DFT results

compound	space group	functional	result
RhPt2Ge4	#12	r2SCAN	reflectance at 450 nm 47 %; reflectance at 550 nm 54 %; reflectance at 633 nm 56 %; reflectance at 650 nm 56 %
CsBe2SbBr8	#148	r²SCAN+rVV10	electron band mass 3.30 m₀